DFT results

The (100) surface of HfTiNiSi2 in I-4m2 (5.7 Å film) was studied in r2SCAN+rVV10, where its work function equals 4.15 eV.
Within r²SCAN, orthorhombic Ir3Rh in Fmmm is found to have a density of states within about 0.4 eV of the Fermi level of 0.993 states/eV per atom, a shear modulus (Hill average) of 225.4 GPa, a Young's modulus (Hill average) of 558.4 GPa, a Poisson's ratio (Hill average) of 0.239, a longitudinal speed of sound in a polycrystal of 5.722 km/s and a transverse speed of sound in a polycrystal of 3.352 km/s.
tetragonal CuAgCs2Br6 in I4/mmm was studied in SevenNet-l3i5 (machine-learned potential), where its volume equals 33.9 Å³ per atom.
Within r²SCAN, a slab cut parallel to the (110) plane of VTiO4 (t_film ≈ 14 Å, surface ∥ parent {112}_tet, S replacing the outermost O) is found to have a net magnetic moment of 0.17 μB per atom.
monoclinic Sn4CuAg4Au in Pm was studied in PBEsol+D3, where its density of states within about 0.4 eV of the Fermi level equals 0.328 states/eV per atom.
Fe on the Cr site (Fe_{Cr}) in cubic Laves phase Cr2Nb (1 of 16 replaced) was studied in rMS-RPBEl, where its density of states within about 0.4 eV of the Fermi level equals 1.121 states/eV per atom.
Neutral Pt on the Zr site (Pt_{Zr}) in tetragonal PtZr4Si in P4/mcc (calculated in a cell of 24 atoms) was studied in r²SCAN, where its density of states within about 0.4 eV of the Fermi level equals 0.839 states/eV per atom.
orthorhombic Ga2Ag4LaCa5 in Cmmm (near configuration) was studied in DFT-LDA (remark: doubtful: it includes the strain energy of another functional's geometry), where its interaction energy of the pair (negative for attraction) equals 0.089 eV.
Within HSE, a neutral B vacancy in K2B2Se7 in P-1 (44-atom cell) is found to have a mean outward shift of the defect site's first shell of neighbours of -0.084 Å and a largest shift of a host atom of 0.890 Å.
Within SevenNet-l3i5 (machine-learned potential), Hg on the Ga site (Hg_{Ga}) in rhombohedral GaS in R-3m (1 of 14 replaced) (remark: doubtful: it includes the strain energy of another functional's geometry) is found to have a substitution energy of 1.66 eV.
The (010) surface of InAlS2 in Ima2 (13.5 Å film) was studied in mBEEF, where its electron affinity equals 3.78 eV.
Neutral Pt on the Ag site (Pt_{Ag}) (next to 6 Ag and 6 Pt) in tetragonal Ag5Pt4 in I4/mmm (27-atom simulation cell, Ag-rich chemical potentials) was studied in r2SCAN-L (remark: doubtful: it includes the strain energy of another functional's geometry), where its formation energy equals 0.08 eV.
Within BEEF-vdW, Bi on the Pb site (Bi_{Pb}) in tetragonal NbFePb2O6 in I4/mmm (1 of 6 replaced) (remark: not the ground state) is found to have a density of states within about 0.4 eV of the Fermi level of 0.211 states/eV per atom, a spin polarisation near the Fermi level of -91.89 %, a net spin moment of the cell of 14 μB and a largest spin moment on one atom of 3.901 μB.
Pb on the Ti site (Pb_{Ti}) (next to 6 N) in rhombohedral Al2Ti5CN2 in R-3m (1 of 20 replaced) was studied in r²SCAN, where its lattice constant a equals 3.062 Å, its lattice constant c equals 48.65 Å, its mean distance from the doped site to its 6 nearest neighbours equals 2.411 Å and its change in volume per atom equals 4.117 %.
The (110) surface plane of tetragonal ordered Sn0.5Ge0.5O2 in I41md (9.2 Å slab) was studied in HSE, where its surface energy equals 1.03 J/m².
Mo on the Cu site (Mo_{Cu}) in stannite-type SnZnCu2S4 (1 of 8 replaced) was studied in PBEsol+DMFT, where its largest lasting moment of a d shell in the paramagnet equals 0.249 μB and its largest instantaneous moment of a d shell equals 1.574 μB.
Within HSE, a neutral missing Ni atom (v_{Ni}) (next to 4 Co, 5 Ge and 4 Ni) in orthorhombic NiCoGe in Pmc21 (24-atom supercell, referenced to the pure elements) (remark: doubtful: it includes the strain energy of another functional's geometry) is found to have a formation energy of 0.48 eV.
Within HSE, tetragonal ZnBa3N2O in P4/mmm is found to have a lattice constant a of 4.099 Å, a lattice constant c of 9.187 Å, a density of 5.609 g/cm³, a mean distance to the nearest neighbour of 2.280 Å and a shortest distance between two atoms of 1.832 Å.
orthorhombic ordered GaP0.6Sb0.4 in Imm2 was studied in r2SCAN+D3(BJ), where its calculated smallest direct gap equals 0.654 eV.
Within r2SCAN+SOC, Cd substituting for Mg in MgRhZn in I4mm (1 in 9) is found to have a substitution energy of 0.46 eV.
Within r²SCAN, Cr on the vanadium site (Cr_{V}) in rhombohedral VTiZr2C4 in R3m (1 of 4 replaced) is found to have a density of states within about 0.4 eV of the Fermi level of 0.239 states/eV per atom, a spin polarisation near the Fermi level of -7.46 %, a net spin moment of the cell of 1.875 μB and a largest spin moment on one atom of 2.130 μB.
C on the S site (C_{S}) (4-fold site) in trigonal AlAgS2 in P3m1 (1 of 18 replaced) was studied in r²SCAN (remark: doubtful), where its largest spin moment on one atom equals 0.699 μB.
A neutral Li interstitial defect (Li_{i}) in orthorhombic Hg2RbF5 in Immm (calculated in a cell of 32 atoms) was studied in HSE, where its calculated widest gap near the Fermi level equals 2.883 eV and its calculated gap between filled and empty levels equals 0.000 eV.
A neutral missing Co atom (v_{Co}) in tetragonal BiGaCo2Nb2 in I-42d (calculated in a cell of 24 atoms) was studied in GAM, where its calculated widest gap near the Fermi level equals 0.457 eV and its calculated gap between filled and empty levels equals 0.000 eV.
Within r2SCAN0, monoclinic V3TiO8 in Pm (remark: doubtful) is found to have a calculated widest gap near the Fermi level of 3.612 eV.
The (010) surface of HgZn2SSe2 in Imm2 (8.1 Å film) was studied in HSE, where its surface energy equals 0.29 J/m².
Within SG4, monoclinic BeCs2O2 in C2/m is found to have a mean electronic relative permittivity of 3.124 and a long-wavelength refractive index (mean over directions) of 1.768.
Within r2SCAN+SOC, triclinic Pt5SrSb in P-1 is found to have a density of states within about 0.4 eV of the Fermi level of 0.615 states/eV per atom.
Within PET-OMat-S (machine-learned potential), Hf substituting for Nb in Nb6RhAu in Pm-3 (1 in 24) is found to have a substitution energy of -0.18 eV.
Vanadium on the Cd site in tetragonal Hg2CdSeTe2 in I-4m2 (1 of 5 replaced) was studied in HSEsol, where its calculated gap between filled and empty levels equals 0.078 eV, its net spin moment of the cell equals 2.999 μB and its largest spin moment on one atom equals 2.642 μB.
Within HSE06+D3(BJ), Bi on the Ta site (Bi_{Ta}) (next to 4 S and 2 Se) in orthorhombic MoTa3S6Se2 in Imm2 (1 of 6 replaced) is found to have a substitution energy of 5.52 eV.
Within PBEsol+DMFT, monoclinic RuFe3Ca2Si2P2 in C2 is found to have a largest lasting moment of a d shell in the paramagnet of 0.373 μB, a largest instantaneous moment of a d shell of 1.710 μB and a mass enhancement of the quasiparticles of 1.385.